First-principles data

According to RPBE//r2SCAN+rVV10, the etch step (*O)3SiF + HF(g) + H2O(g) → (*O)2SiF2 + *OH + H2O(g) (HF breaking the Si-O back bond, with H2O as the proton's relay) on amorphous SiO2 with 4.1 F per nm² (at the Si that starts bonded to F at 1.56, O at 1.61, O at 1.62 and O at 1.64 Å, whose 1.64 Å bond breaks, 1.45 nm² cell) (remark: r2SCAN+rVV10 missed its lab check on barriers; one patch of a glass that a learned potential made; one site of one small amorphous model; the surface is metastable, as it has a lower form) has an activation barrier (from the adsorbed state) of 0.81 eV, a transition-state energy (relative to the separated reactants) of 0.72 eV and a reverse barrier (from the adsorbed products) of 2.19 eV.